Sc3Au2Zn [P4/mmm] / r²SCAN / CIELAB lightness: 69 / CIELAB a*: 7 / b*: 6 / chroma (C*ab): 9
VW3Mo4 [Pmmm] / r²SCAN / CIELAB lightness: 80 / CIELAB a*: 2 / b*: 0.00 / chroma (C*ab): 2
AgZn2Al [Pmmm] / r²SCAN / CIELAB lightness: 92 / CIELAB a*: -2 / b*: 6 / chroma (C*ab): 6
orthorhombic LaCo₂Al₅ [Immm] / r²SCAN / CIELAB lightness: 74 / CIELAB a*: -1 / b*: -1 / chroma (C*ab): 2
cubic TiNb₂Pd [F-43m] / r²SCAN / CIELAB lightness: 89 / CIELAB a*: -2 / b*: 6 / chroma (C*ab): 6
orthorhombic Gd₂Ir₂Cu [Immm] / r²SCAN / CIELAB lightness: 75 / CIELAB a*: 0.00 / b*: 1 / chroma (C*ab): 1
La2Pd4Zn3Al [P-4m2] / r²SCAN / CIELAB lightness: 81 / CIELAB a*: -1 / b*: 9 / chroma (C*ab): 9
tetragonal La₄YAs₅ [I4/m] / r2SCAN+rVV10 / CIELAB lightness: 64 / CIELAB a*: 3 / b*: -1 / chroma (C*ab): 3
Zr6C4Sb [Cmcm] / r²SCAN / CIELAB lightness: 72 / CIELAB a*: -1 / b*: 1 / chroma (C*ab): 1
LaCuBi2 [P4/nmm] / r2SCAN+rVV10 / CIELAB lightness: 76 / CIELAB a*: 2 / b*: -4 / chroma (C*ab): 5
Sr2TiRh4As3 [P-4m2] / r²SCAN / CIELAB lightness: 75 / CIELAB a*: -1 / b*: 2 / chroma (C*ab): 3
Ta3VCr8 [P3m1] / r²SCAN / CIELAB lightness: 83 / CIELAB a*: -1 / b*: 0.00 / chroma (C*ab): 1